Calculated properties

| crystal | case | theory | remark | stable charge across the gap of GaAs [e] |
|---|---|---|---|---|
| As vacancy with added N near the Al2O3/As-terminated GaAs(001) interface | at a depth of 0.7 Å in GaAs, measured from interface 1 between its upper As-terminated (001) face and Al2O3 | TASK | one site in one model; shallow levels aren't counted | 0.00 |